DFT results

compound & system & theory & remark & harmonic wavenumber [cm-1] & harmonic wavenumber with D in place of H [cm-1] \\
\hline
hydroxylated α-cristobalite SiO₂(101) (single silanols, 4.9 OH/nm²) & band of the umbrella of CH3 bonded to Mo (one mode per cell) at the reacting site after the step O-MoCl4* + AlMe3 → O-MoMeCl3* + AlMe2Cl (earlier: MoCl5 binds at O-H and loses Cl as HCl), in-plane cell area of 1.6 nm² & r2SCAN+rVV10 & such values missed their lab check in r2SCAN+rVV10; the product may have lower forms & 1182 & 915 \\